Simulation summary

rev-vdW-DF2//r²SCAN+rVV10 run on amorphous HfO₂ with 6.7 × 10¹⁴ F atoms/cm², reaction [C6H7N]* + HfCl4 → [C6H7N]·HfCl4 at a full inhibitor layer of aniline (bound by aniline → aniline*; 3.3 per nm²), less one molecule per cell,, cell footprint 1.19 nm² (remark: not checked against measurements; one patch of a glass that a learned potential made; the slab has a lower form) finished: transition-state energy relative to the separated reactants = -0.09 eV, energy barrier with respect to the adsorbed state = 0.93 eV, reaction energy to the adsorbed products, relative to the separated reactants = -0.51 eV, overall reaction energy, separated reactants to separated products = 0.54 eV
transition-state theory on optB88-vdW//r²SCAN+rVV10 run on Ru(0001) (clean surface), reaction C12H28NSi* → CH2* + C11H26NSi* at a full inhibitor layer of (dimethylamino)dimethyl(octyl)silane (bound by SiMe2(nOct)(NMe2) → SiC12H28N* + ½ H2; 1.9 per nm²), cell footprint 1.57 nm² (remark: r2SCAN+rVV10 missed its lab check on layers' densities and losses; faster ways of decomposing weren't searched; some of the layer's molecules broke further as it was packed; the product can fall back, so it assumes a further step that takes 1 s; the products may lie far above their lowest places; the reference surface relaxed to a lower form; with estimated vibrations) finished: log10(r_net / s⁻¹) per site at 150 °C, competing reactions neglected = -0.7, log10(r_net / s⁻¹) per site at 250 °C, competing reactions neglected = -0.7, log10(r_net / s⁻¹) per site at 350 °C, competing reactions neglected = -0.6, log10(r_net / s⁻¹) per site at 450 °C, competing reactions neglected = -0.6
transition-state theory on rev-vdW-DF2//r²SCAN+rVV10 run on bare TiN(100) surface, reaction C4H7O* + H2 → butanal + H* at a full inhibitor layer of butanal (bound by butanal → C4H7O* + ½ H2; 5.6 per nm²), surface cell area 1.78 nm², p = 10 Pa (remark: r2SCAN+rVV10 missed its lab check on layers' densities and losses) finished: Arrhenius activation energy at 250 °C, relative to the adsorbed state = 0.70 eV, decadic logarithm of the rate coefficient in s⁻¹ for reaction out of the adsorbed state at 250 °C = 5.7, decadic logarithm of the reverse reaction rate constant, k in s⁻¹, at 250 °C = 12.3, Arrhenius activation energy for desorption of the gaseous product at 250 °C = 0.87 eV, decadic logarithm of the rate constant for release of the gaseous product from the surface in s⁻¹ at 250 °C = 10.6, log10 of the reactive sticking probability at 250 °C = -11.5
r²SCAN+rVV10 run on W(110) (clean surface), TaCl5 adsorbed on a full inhibitor layer of aniline (bound by aniline → C6H6N* + ½ H2; 2.7 per nm²), cell footprint 1.48 nm² finished: shortest Cl–H distance between the molecule and an inhibitor (Cl in the molecule, H in the inhibitor) = 2.25 Å, shortest Ta–C distance between the molecule and an inhibitor (Ta in the molecule, C in the inhibitor) = 2.38 Å, height of the precursor Ta atom above the topmost heavy atom of the undisturbed layer = -0.1 Å, Bader net charge of the adsorbate = -0.38 e
transition-state theory on HSE06-D3(BJ)//r²SCAN+rVV10 run on a-MoO₃ with 4.1 OH/nm² (Mo native oxide model), reaction [C6H6N]* + Ru(tmm)(CO)3 → [C6H6N]Ru(tmm)(CO)2* + CO (Ru(tmm)(CO)3 = tricarbonyl(trimethylenemethane)ruthenium) at a full inhibitor layer of aniline (bound by aniline + OH* → C6H6N* + H2O; 2.7 per nm²), less one molecule per cell,, surface cell area 1.46 nm², p = 10 Pa (remark: not checked against measurements; a structure isn't fully relaxed; from a constrained structure, not a true saddle; one patch of a glass that a learned potential made; with estimated vibrations) finished: log10(r_net / s⁻¹) per site at 150 °C, competing reactions neglected = -15.0, log10(r_net / s⁻¹) per site at 250 °C, competing reactions neglected = -12.3, log10(r_net / s⁻¹) per site at 350 °C, competing reactions neglected = -10.3
RPBE//r²SCAN+rVV10 run on Cu(100) (clean surface), reaction Ru(EtCp)2 → Ru(EtCp)* + EtCp* (Ru(EtCp)2 = bis(ethylcyclopentadienyl)ruthenium), cell footprint 1.01 nm² (remark: r2SCAN+rVV10 missed its lab check on barriers; crowded by its periodic images) finished: energy barrier with respect to the adsorbed state = 2.63 eV
transition-state theory on optB88-vdW//r²SCAN+rVV10 run on amorphous SiO₂ with 4.1 × 10¹⁴ F atoms/cm², reaction MoOCl4 → MoOCl4* (with its Mo=O added across a bond of the surface's Si, which opens), surface cell area 1.45 nm², p = 10 Pa (remark: r2SCAN+rVV10 missed its lab check on sticking probabilities; a higher saddle may lie on the way; one patch of a glass that a learned potential made; the product can fall back, so it assumes a further step that takes 1 s; the slab has a lower form; with estimated vibrations) finished: log10(r_net / s⁻¹) per site at 150 °C, competing reactions neglected = -12.3, log10(r_net / s⁻¹) per site at 250 °C, competing reactions neglected = -12.6, log10(r_net / s⁻¹) per site at 350 °C, competing reactions neglected = -12.9, log10(r_net / s⁻¹) per site at 450 °C, competing reactions neglected = -13.0
transition-state theory on optB88-vdW//r²SCAN+rVV10 run on Mo(110) (clean surface), reaction MoO2Cl2 → MoOCl2* + O* at a full inhibitor layer of pyridine (bound by pyridine → C5H4N* + ½ H2; 4.6 per nm²), surface cell area 1.54 nm², p = 10 Pa (remark: not checked against measurements; from a constrained structure, not a true saddle; other bonds change too; the adsorbed precursor is ionized, so this holds only at about one per cell; the inhibitors move aside, over an unknown barrier; the rate leaves out the wait in a deeper state, so may be far too fast; the top may be a constrained point on the way into the layer; the top may be too high; with estimated vibrations) finished: log10(r_net / s⁻¹) per site at 550 °C, competing reactions neglected = 0.3
HSE06-D3(BJ)//r²SCAN+rVV10 run on amorphous Al2O3 with 7.2 OH per nm², reaction C4H10O3P* + H2O → BuPO3H2 + OH* at a full inhibitor layer of butylphosphonic acid (bound by BuPO3H2 + OH* → PC4H10O3* + H2O; 5.4 per nm²), 1.11 nm² cell (remark: r2SCAN+rVV10 missed its lab check on layers' densities and losses; one patch of a glass that a learned potential made; the reference surface relaxed to a lower form; the slab has a lower form) finished: energy barrier with respect to the adsorbed state = 1.03 eV, transition-state energy relative to the separated reactants = 0.69 eV
transition-state theory on r²SCAN+rVV10 run on model ruthenium native oxide, disordered RuO₂ on Ru(0001), OH density 3.8 per nm², reaction O-H* + Ru(tmm)(CO)3 → O-Ru(CO)3(tmm·H)* (Ru(tmm)(CO)3 = tricarbonyl(trimethylenemethane)ruthenium) at a full inhibitor layer of pyridine (bound by pyridine → pyridine*; 1.9 per nm²), surface cell area 1.57 nm², p = 10 Pa (remark: not checked against measurements; one patch of a glass that a learned potential made; the reference layer relaxed to a lower form; with estimated vibrations) finished: log10 of the attempt frequency for reaction from the adsorbed state in s⁻¹ at 250 °C = 12.4, decadic logarithm of the rate coefficient in s⁻¹ for reaction out of the adsorbed state at 250 °C = -1.6